Computed values

When the gas-phase dissociative electron attachment e⁻ + In(tBu)2 → In(tBu) + tBu⁻ is calculated with ωB97M-V//ωB97X-D3(BJ) (remark: not checked against measurements), the thermochemical threshold energy at 0 K is 0.86 eV.
We ran CCSD(T)//ωB97X-D3(BJ) on the gas-phase dissociative ionization e⁻ + LaCl2(NMe2) → LaCl(NMe2)⁺ + Cl + 2 e⁻ (remark: not checked against measurements) and found that its thermochemical threshold energy at 0 K is 10.46 eV.
We ran B2GP-PLYP-D3(BJ)//ωB97X-D3(BJ) on the InF(OH)⁺ + OH⁻ channel in the electron-impact ion-pair dissociation of gas-phase InF(OH)$_{2}$ (remark: not checked against measurements) and found that its thermochemical threshold energy at 0 K is 10.06 eV.
When the gas-phase ion-pair formation e⁻ + OSiMe3 → Si(O)Me2⁺ + CH3⁻ + e⁻ (parent molecule: trimethylsiloxyl radical) is calculated with ωB97M-V//ωB97X-D3(BJ) (remark: not checked against measurements), the thermochemical threshold energy at 0 K is 10.44 eV.
We ran ωB97M-V//ωB97X-D3(BJ) on the gas-phase dissociative electron attachment e⁻ + MoClI → MoI + Cl⁻ (remark: not checked against measurements) and found that its thermochemical threshold energy at 0 K is 0.25 eV.
When the gas-phase dissociative ionization e⁻ + GeMe2(OH)2 → GeMe(OH)2 + CH3⁺ + 2 e⁻ is calculated with ωB97M-V//ωB97X-D3(BJ) (remark: not checked against measurements), the thermochemical threshold energy at 0 K is 13.15 eV.
We ran B2GP-PLYP-D3(BJ)//ωB97X-D3(BJ) on the gas-phase dissociative ionization e⁻ + HfCp2(NH2) → HfCp(NH2) + Cp⁺ + 2 e⁻ (remark: not checked against measurements) and found that its thermochemical threshold energy at 0 K is 13.04 eV.
When the gas-phase ion-pair formation e⁻ + GeMe(vinyl) → GeMe⁺ + C2H3⁻ + e⁻ is calculated with r²SCAN-D4//ωB97X-D3(BJ) (remark: not checked against measurements), the thermochemical threshold energy at 0 K is 9.65 eV.